{"compound": "Be2SiON2", "space_group": "P63mc", "method": "r²SCAN", "density [g/cm³]": 3.14, "energy above competing phases [meV/atom]": 169, "cohesive energy [eV/atom]": 5.87}
{"compound": "Ag5SbPON", "space_group": "P21, no. 4", "method": "r2SCAN+rVV10", "density [g/cm³]": 7.77, "energy above competing phases [meV/atom]": 70, "cohesive energy [eV/atom]": 3.69, "states at Fermi level [per eV per atom]": 0.18}
{"compound": "Co2RhSi", "space_group": "P-3m1", "method": "r²SCAN", "density [g/cm³]": 8.55, "energy above competing phases [meV/atom]": 8, "cohesive energy [eV/atom]": 5.32, "states at Fermi level [per eV per atom]": 0.60}
{"compound": "Cu2TaO3", "space_group": "P2/c, no. 13", "method": "r²SCAN", "density [g/cm³]": 7.54, "energy above competing phases [meV/atom]": 52, "cohesive energy [eV/atom]": 5.92, "states at Fermi level [per eV per atom]": 0.07}
{"compound": "NaLi3Mo2Tc2O12", "space_group": "Pn-3", "method": "r2SCAN+U", "density [g/cm³]": 5.03, "energy above competing phases [meV/atom]": 70}
{"compound": "Sc2Ge5", "space_group": "Cmcm, no. 63", "method": "r²SCAN", "density [g/cm³]": 5.36, "energy above competing phases [meV/atom]": 111, "cohesive energy [eV/atom]": 4.32, "states at Fermi level [per eV per atom]": 0.45}
{"compound": "Th2COSe", "space_group": "P3m1, no. 156", "method": "r²SCAN", "density [g/cm³]": 9.14, "energy above competing phases [meV/atom]": 6, "cohesive energy [eV/atom]": 7.16}
{"compound": "BiTi2O5", "space_group": "P-1, no. 2", "method": "r2SCAN+U+rVV10", "density [g/cm³]": 6.18, "energy above competing phases [meV/atom]": 40, "states at Fermi level [per eV per atom]": 0.03}